DFT results

the reaction (CH3)3CNH2* → CH3C(CH2)(CH3)NH2* + H* on Mo(110) precovered with 1.1 PhMe per nm², 1.75 nm² cell / harmonic transition-state theory on r2SCAN+rVV10//rev-vdW-DF2 (remark: the same calculation in rev-vdW-DF2 missed its lab check on clean surfaces' barriers; may be too fast, as any rise to the separated fragments isn't counted) / log10 kf(200 °C) in s⁻¹ 6.6 / log10 kf(300 °C) in s⁻¹ 7.6 / log10 kf(400 °C) in s⁻¹ 8.3
4H-SiC with a nitrided SiO2 dielectric on its polar faces, N atom (bonded to 3 Si at 1.72 to 1.73 Å; 4.5 Å from the defect's centre; 1.0 Å into the amorphous SiO2 from the interface at the Si face (0001) of 4H-SiC) at an O vacancy (charge 0; 3.9 Å into the amorphous SiO2 from the interface at the Si face (0001) of 4H-SiC) in a stack / HSE (remark: one small model of the interface) / IAO atomic charge of nitrogen in the electronic ground state -1.13 e
amorphous gallium-zinc oxide (1:1 Ga:Zn), O atom (bonded to 1 Ga and 2 Zn; 3.91 Å from the defect) at an O vacancy (charge +2; the missing O was bonded to 1 Ga and 3 Zn; nearest metals Ga at 2.1 Å, Zn at 2.7 Å, Zn at 2.8 Å, Zn at 2.9 Å and Ga at 3.2 Å) / r²SCAN (remark: not checked against measurements; a learned potential made the glass; includes a lasting rearrangement of the glass; without the cell's charged background, about 0.2 eV higher per unit of positive charge; with the core hole its sign may differ) / initial-state O 1s core-level shift (CLS) from the mean O binding energy in the defect-free film -0.49 eV / O 1s binding energy shift without final-state effects, relative to the same atom in the absence of the defect -0.41 eV
aminated m-HfO2(001) carrying 3.8 μ2-NH2 and 3.8 μ2-OH per nm², band of the wag of NH2 bonded to two Hf (2 modes per cell) at the reacting site after the step N-H* + HfCl4 → N-HfCl3* + HCl, lateral cell size 1.1 nm² / rev-vdW-DF2 (remark: such values missed their lab check in r2SCAN+rVV10; the product may have lower forms) / harmonic vibrational frequency (intensity-weighted average) 783 cm^-1
amorphous In-Zn oxide (In:Zn = 1:5), O atom (bonded to 2 In and 1 Zn; 3.15 Å from the defect) at an O vacancy (charge +2; the missing O was bonded to 2 In and 2 Zn; nearest metals In at 2.4 Å, In at 2.5 Å, Zn at 2.6 Å, Zn at 2.6 Å and Zn at 3.4 Å) / HSE06 on r2SCAN geometries (remark: such values missed their lab check; a learned potential made the glass) / ¹⁷O quadrupole coupling constant (C_Q) 5.48 MHz
hydroxyl-terminated β-Ga2O3(010), 5.8 terminal OH and 5.8 bridging OH per nm², reaction O-GaEt2* + O → O-GaEt(CH2CH2)* + OH (hydrogen abstraction by a radical; following O-H* + GaEt3 → O-GaEt2* + C2H6; the grafted Ga is bonded to one O and one OH of the surface), 1.37 nm² slab cell / HSE06-D3(BJ)//r2SCAN+rVV10 (remark: not checked against measurements) / reaction energy with both reactants and products at infinite separation -0.44 eV
monoclinic HfO2, space group P21/c, with Sc on 12.5% and W on 6.25% of cation sites, cell and ions relaxed to zero stress, single Hf26Sc4W2O64 SQS cell / r2SCAN+rVV10 (remark: not checked against measurements) / total energy relative to the ferroelectric orthorhombic phase (Pca21) -53.0 meV per formula unit
the reaction CH3OH* → CH3* + OH* on Ir(111) precovered with 1.9 (MeCp) per nm², 1.61 nm² cell / harmonic transition-state theory on rev-vdW-DF2 (remark: this method missed its lab check on clean surfaces' barriers) / log10 kf(200 °C) in s⁻¹ -7.7 / log10 kf(300 °C) in s⁻¹ -4.3 / log10 kf(400 °C) in s⁻¹ -1.9 / log10(k_rev/s⁻¹) at 300 °C, per site at unit coverages -6.6 / log10 of the reactive uptake coefficient at 300 °C, excluding site blocking by the layer -14.9
hexagonal Ta5N6 (P63/mcm, hexagonal), hydrogen trapped by the tantalum vacancy, energetically most favorable Ta site / RPBE on rescaled r2SCAN geometries (remark: not checked against measurements; the real crystal is probably full of vacancies, unlike this ideal one; a site further from the vacancy may bind it more) / log₁₀ cv for 50% H trapping at 100 °C (cv in vacancies per host atom) -5.3 / log₁₀ cv for 50% H trapping at 400 °C (cv in vacancies per host atom) -3.4 / log₁₀ cv for 50% H trapping at 800 °C (cv in vacancies per host atom) -2.6
amorphous indium gallium zinc oxide with an atomic ratio of In:Ga:Zn = 4:2:3, Zn atom (neighbours O at 1.96, 1.97, 1.97 and 1.98 Å; nearest metal Ga at 3.04 Å; 4.7 Å from the defect) at an O vacancy holding one H (charge 0; as H on metal; the missing O was bonded to 2 In and 2 Zn; nearest metals In at 1.9 Å, Zn at 2.2 Å, In at 2.3 Å, Zn at 2.3 Å and In at 3.3 Å) / r²SCAN (remark: a learned potential made the glass; this form is never the stable one in HSE06) / atomic s spin population ρs in the PAW sphere 0.002 electrons / p-orbital spin population in the atom's PAW sphere 0.002 electrons / d spin density integrated over the atom's PAW sphere 0.002 electrons
zincblende GaP (F-43m, cubic), Ga-site Cr, charge -2, spin 5/2, about Td symmetry, nucleus: Cr with 4 P at 2.40 Å, part of the defect and with the most spin / r2SCAN on HSE06 geometries (remark: transition-metal guests' couplings missed their lab check; the orbital term is left out, and may be large; in a test radical the isotropic part was over 25% off the all-electron value) / Fermi contact hyperfine coupling of ⁵³Cr 6.07 MHz / chromium-53 anisotropic hyperfine coupling T (A∥ = a_iso + 2T) 0.00 MHz
Sb-doped anatase TiO2 (4 Sb on Ti sites and 1 Ti vacancy per 16 formula units), most stable configuration found, cell and ions fully relaxed, P1 symmetry, ideal anatase axes (a ≤ b), single-domain response at fixed strain, T = 0 K / GGA-PBEsol (remark: the same calculation in r2SCAN+rVV10 missed its lab check) / b-axis relative permittivity between −1 and +1 MV/cm 41.1 / induced dipole moment per unit volume along b at 1 MV/cm (dielectrically stiffer sense) 3.48 μC cm⁻² / charged energy density for a b-axis field of 1 MV/cm with the dielectrically stiffer polarity 1.71 J/cm³ / field-induced polarization at 1 MV/cm along b in the softer sense 3.62 μC cm⁻² / Wst (1 MV/cm, E ∥ b, softer sense) 1.80 J/cm³
amorphous gallium-zinc oxide (1:5 Ga:Zn), O atom (bonded to 2 Ga and 1 Zn; 3.01 Å from the defect) at an O vacancy holding one H (charge -1; as H on metal; the missing O was bonded to 2 Ga and 1 Zn; nearest metals Ga at 1.4 Å, Ga at 1.6 Å, Zn at 1.7 Å, Zn at 3.2 Å and Zn at 3.3 Å) / r²SCAN (remark: not checked against measurements; a learned potential made the glass; it may ionize in a larger cell; metals trap two of the electrons, and in HSE06 such forms are almost never as stable as charge +1; without the cell's charged background, about 0.2 eV higher per unit of positive charge; with the core hole its sign may differ) / initial-state O 1s core-level shift (CLS) from the mean O binding energy in the defect-free film -0.31 eV / O 1s binding energy shift without final-state effects, relative to the same atom in the absence of the defect -0.33 eV
Cl_O defect in a-In-Zn-O (In/Zn = 2/1), O site, host bond lengths O–Zn 1.87 Å, O–In 2.04 Å, O–Zn 2.05 Å / r²SCAN (remark: a learned potential made the glass; not checked against measurements; one site in one model; includes a lasting rearrangement of the glass) / energy change on filling the oxygen vacancy from ½Cl2 (charge 0 before and +1 after, Fermi level at the conduction band edge, negative if favourable) -3.04 eV / energy change on filling the oxygen vacancy from ½Cl2 (charge +2 before and +1 after, Fermi level at the conduction band edge, negative if favourable) -3.41 eV
cubic AlRu (Pm-3m, cubic), random substitution of ruthenium by indium, Ru-site fraction 24%, overall site fraction 11.8/100 / GGA-PBEsol / density of states at the Fermi level 0.32 states/(eV atom)
amorphous gallium-zinc oxide (2:1 Ga:Zn), Zn atom (bonded to 4 O; 3.82 Å from the defect) at interstitial H (charge +1; as a hydroxyl; nearest metals Zn at 2.3 Å, Ga at 2.4 Å, Zn at 2.5 Å, Ga at 2.7 Å and Ga at 3.2 Å) / HSE06 on r2SCAN geometries (remark: such values missed their lab check; a learned potential made the glass; includes a lasting rearrangement of the glass) / QCC C_Q for Zn-67 23.1 MHz